Simulation summary

HSE06 hybrid DFT run on Pb4SnSTe4 (Cm), (010) surface, 6.9 Å film finished: VBM depth below vacuum = 4.5 eV
DFT-LDA run on KGeF3 (P2_1/m), (100) surface, 13.5 Å film finished: VBM depth below vacuum = 5.5 eV